Calculated properties

Ru₈Al [I4/mmm] / DFT (r2SCAN) / ΔHf: 0.3 eV per atom
Sr₄CaO₅ [I4/m] / DFT (r2SCAN) / ΔHf: -3.0 eV per atom
La₃Tl [Pm3̄m] / hybrid DFT (HSE06) / ΔHf: -0.3 eV per atom
YSc₂Pb₄ [Immm] / DFT (PBEsol) / ΔHf: -0.3 eV per atom